Computed values

ordered Ga0.5Al0.5Sb (P-4m2, #115), Sr_Ga center, an ordered alloy by DD-RSH-CAM -> nearest-neighbour distance dNN of Sr (neighbour: Sb), charge 0 3.06 angstrom, strontium displacement from the lattice site in the 0 charge state 0.91 angstrom, nearest-neighbour distance dNN of Sr (neighbour: Sb), charge -1 3.08 angstrom, strontium displacement from the lattice site in the -1 charge state 1.02 angstrom